DFT results

| Compound | Symmetry | Functional | Result |
|---|---|---|---|
| Ti₂FeIr₂CuIn₂ | P4̄m2, tetragonal | r²SCAN | states at the Fermi level per eV per atom of its element (Ti 3d) 0.66; states at the Fermi level per eV per atom of its element (Fe 3d) 1.02; states at the Fermi level per eV per atom of its element (Ir 5d) 0.43; states at the Fermi level per eV per atom of its element (Cu 3d) 0.15; states at the Fermi level per eV per atom of its element (In 5s) 0.033; states at the Fermi level per eV per atom of its element (In 5p) 0.29 |
| KCeInSe3 | P21/m | r2SCAN+rVV10 | states at the Fermi level per eV per atom of its element (Ce 5d) 0.025; states at the Fermi level per eV per atom of its element (Ce 4f) 4.40; states at the Fermi level per eV per atom of its element (In 5s) 0.095; states at the Fermi level per eV per atom of its element (In 5p) 0.067; states at the Fermi level per eV per atom of its element (Se 4p) 0.038 |
| NbBi | Pmma, orthorhombic | r2SCAN+rVV10 | states at the Fermi level per eV per atom of its element (Nb 4d) 0.63; states at the Fermi level per eV per atom of its element (Bi 6s) 0.021; states at the Fermi level per eV per atom of its element (Bi 6p) 0.48 |
| Pd₄AuS | C2/c, monoclinic | r²SCAN | states at the Fermi level per eV per atom of its element (Pd 4d) 0.44; states at the Fermi level per eV per atom of its element (Au 5d) 0.15; states at the Fermi level per eV per atom of its element (S 3p) 0.59 |
| Sr3Cu2Si2 | C2/m | r²SCAN | states at the Fermi level per eV per atom of its element (Sr 4d) 0.49; states at the Fermi level per eV per atom of its element (Cu 3d) 0.082; states at the Fermi level per eV per atom of its element (Si 3p) 0.68 |
| La₂RhZn | P2/m, monoclinic | r²SCAN | states at the Fermi level per eV per atom of its element (La 5d) 0.82; states at the Fermi level per eV per atom of its element (La 4f) 0.086; states at the Fermi level per eV per atom of its element (Rh 4d) 0.20; states at the Fermi level per eV per atom of its element (Zn 3d) 0.014 |
| GdFeSi | P4/nmm, tetragonal | r²SCAN | states at the Fermi level per eV per atom of its element (Gd 5d) 0.42; states at the Fermi level per eV per atom of its element (Gd 4f) 0.022; states at the Fermi level per eV per atom of its element (Fe 3d) 0.63; states at the Fermi level per eV per atom of its element (Si 3p) 0.29 |
| Sr5Ga2As | I4/mcm | r²SCAN | states at the Fermi level per eV per atom of its element (Sr 4d) 0.35; states at the Fermi level per eV per atom of its element (Ga 4s) 0.011; states at the Fermi level per eV per atom of its element (Ga 4p) 0.59; states at the Fermi level per eV per atom of its element (As 4s) 0.003; states at the Fermi level per eV per atom of its element (As 4p) 0.046 |
| Ti₂Cr₃Co | R3̄m, rhombohedral | r²SCAN | states at the Fermi level per eV per atom of its element (Ti 3d) 0.69; states at the Fermi level per eV per atom of its element (Cr 3d) 0.76; states at the Fermi level per eV per atom of its element (Co 3d) 0.66 |
| Pd₂TiAl | P4/mmm, tetragonal | r²SCAN | states at the Fermi level per eV per atom of its element (Pd 4d) 0.25; states at the Fermi level per eV per atom of its element (Ti 3d) 0.97; states at the Fermi level per eV per atom of its element (Al 3p) 0.26 |
| Hf₃Zr₃MnSn₂ | P6̄2m, hexagonal | r²SCAN | states at the Fermi level per eV per atom of its element (Hf 5d) 0.99; states at the Fermi level per eV per atom of its element (Zr 4d) 0.84; states at the Fermi level per eV per atom of its element (Mn 3d) 0.63; states at the Fermi level per eV per atom of its element (Sn 5s) 0.010; states at the Fermi level per eV per atom of its element (Sn 5p) 0.21 |
| BaCaNiZn | R3m | r2SCAN+rVV10 | states at the Fermi level per eV per atom of its element (Ba 5d) 0.73; states at the Fermi level per eV per atom of its element (Ca 3d) 0.43; states at the Fermi level per eV per atom of its element (Ni 3d) 0.32; states at the Fermi level per eV per atom of its element (Zn 3d) 0.007 |
| La₄YP₅ | I4/m, tetragonal | r2SCAN+rVV10 | states at the Fermi level per eV per atom of its element (La 5d) 0.015; states at the Fermi level per eV per atom of its element (La 4f) 0.007; states at the Fermi level per eV per atom of its element (Y 4d) 0.011; states at the Fermi level per eV per atom of its element (P 3p) 0.032 |
| V6PtGa5 | Immm | r²SCAN | states at the Fermi level per eV per atom of its element (V 3d) 0.51; states at the Fermi level per eV per atom of its element (Pt 5d) 0.20; states at the Fermi level per eV per atom of its element (Ga 4s) 0.016; states at the Fermi level per eV per atom of its element (Ga 4p) 0.12 |
| Zr₄CP₂N | P3̄m1, trigonal | r²SCAN | states at the Fermi level per eV per atom of its element (Zr 4d) 0.63; states at the Fermi level per eV per atom of its element (C 2p) 0.089; states at the Fermi level per eV per atom of its element (P 3p) 0.12; states at the Fermi level per eV per atom of its element (N 2p) 0.046 |
| UTe₄Cl₆ | C2/m, monoclinic | r2SCAN+rVV10 | states at the Fermi level per eV per atom of its element (U 6d) 0.004; states at the Fermi level per eV per atom of its element (U 5f) 3.33; states at the Fermi level per eV per atom of its element (Te 5s) 0.002; states at the Fermi level per eV per atom of its element (Te 5p) 0.37; states at the Fermi level per eV per atom of its element (Cl 3p) 0.060 |
| Cu3Ag2Al8 | Cmmm | r²SCAN | states at the Fermi level per eV per atom of its element (Cu 3d) 0.052; states at the Fermi level per eV per atom of its element (Ag 4d) 0.032; states at the Fermi level per eV per atom of its element (Al 3p) 0.24 |
| ScMn₆Al₆ | Imm2, orthorhombic | r²SCAN | states at the Fermi level per eV per atom of its element (Sc 3d) 0.61; states at the Fermi level per eV per atom of its element (Mn 3d) 0.57; states at the Fermi level per eV per atom of its element (Al 3p) 0.22 |
| Ti4CoGe | P4/mcc | r²SCAN | states at the Fermi level per eV per atom of its element (Ti 3d) 1.42; states at the Fermi level per eV per atom of its element (Co 3d) 0.89; states at the Fermi level per eV per atom of its element (Ge 4s) 0.020; states at the Fermi level per eV per atom of its element (Ge 4p) 0.14 |
| Sc₂CuZn | P4/mmm, tetragonal | r²SCAN | states at the Fermi level per eV per atom of its element (Sc 3d) 0.86; states at the Fermi level per eV per atom of its element (Cu 3d) 0.13; states at the Fermi level per eV per atom of its element (Zn 3d) 0.012 |
| Sr₂LaMg₂In₂ | R3̄m, rhombohedral | r²SCAN | states at the Fermi level per eV per atom of its element (Sr 4d) 0.42; states at the Fermi level per eV per atom of its element (La 5d) 0.71; states at the Fermi level per eV per atom of its element (La 4f) 0.065; states at the Fermi level per eV per atom of its element (In 5s) 0.014; states at the Fermi level per eV per atom of its element (In 5p) 0.33 |
| Sr₂RhGa₆ | P3̄m1, trigonal | r²SCAN | states at the Fermi level per eV per atom of its element (Sr 4d) 0.30; states at the Fermi level per eV per atom of its element (Rh 4d) 0.57; states at the Fermi level per eV per atom of its element (Ga 4s) 0.072; states at the Fermi level per eV per atom of its element (Ga 4p) 0.32 |
| Sr₂Ir | Fm3̄m, cubic | r²SCAN | states at the Fermi level per eV per atom of its element (Sr 4d) 0.80; states at the Fermi level per eV per atom of its element (Ir 5d) 0.51 |
| V₄Mo₃Pd | P4/mmm, tetragonal | r²SCAN | states at the Fermi level per eV per atom of its element (V 3d) 0.81; states at the Fermi level per eV per atom of its element (Mo 4d) 0.41; states at the Fermi level per eV per atom of its element (Pd 4d) 0.36 |
| Pd₄AuBi | C2/m, monoclinic | r²SCAN | states at the Fermi level per eV per atom of its element (Pd 4d) 0.34; states at the Fermi level per eV per atom of its element (Au 5d) 0.15; states at the Fermi level per eV per atom of its element (Bi 6s) 0.10; states at the Fermi level per eV per atom of its element (Bi 6p) 0.50 |
| Hf₂Mn₂Ga | P4/mbm, tetragonal | r²SCAN | states at the Fermi level per eV per atom of its element (Hf 5d) 0.69; states at the Fermi level per eV per atom of its element (Mn 3d) 0.46; states at the Fermi level per eV per atom of its element (Ga 4s) 0.025; states at the Fermi level per eV per atom of its element (Ga 4p) 0.29 |
| Tm₂Co₂Al | Immm, orthorhombic | r²SCAN | states at the Fermi level per eV per atom of its element (Tm 5d) 0.57; states at the Fermi level per eV per atom of its element (Co 3d) 0.75; states at the Fermi level per eV per atom of its element (Al 3p) 0.57 |
| Hf₄ZnAl | C2/m, monoclinic | r²SCAN | states at the Fermi level per eV per atom of its element (Hf 5d) 0.62; states at the Fermi level per eV per atom of its element (Zn 3d) 0.012; states at the Fermi level per eV per atom of its element (Al 3p) 0.26 |
| Np₂O₂Cl₅ | C2/m, monoclinic | r2SCAN+U | states at the Fermi level per eV per atom of its element (Np 6d) 0.017; states at the Fermi level per eV per atom of its element (Np 5f) 0.33; states at the Fermi level per eV per atom of its element (O 2p) 0.058; states at the Fermi level per eV per atom of its element (Cl 3p) 0.024 |
| NaPd3Si2 | Imm2 | r²SCAN | states at the Fermi level per eV per atom of its element (Pd 4d) 0.15; states at the Fermi level per eV per atom of its element (Si 3p) 0.23 |
| SrZn₃Sn₃ | R3̄m, rhombohedral | r²SCAN | states at the Fermi level per eV per atom of its element (Sr 4d) 0.30; states at the Fermi level per eV per atom of its element (Zn 3d) 0.008; states at the Fermi level per eV per atom of its element (Sn 5s) 0.058; states at the Fermi level per eV per atom of its element (Sn 5p) 0.48 |
| YPd₆Ga₄ | P6̄m2, hexagonal | r²SCAN | states at the Fermi level per eV per atom of its element (Y 4d) 1.06; states at the Fermi level per eV per atom of its element (Pd 4d) 0.28; states at the Fermi level per eV per atom of its element (Ga 4s) 0.083; states at the Fermi level per eV per atom of its element (Ga 4p) 0.48 |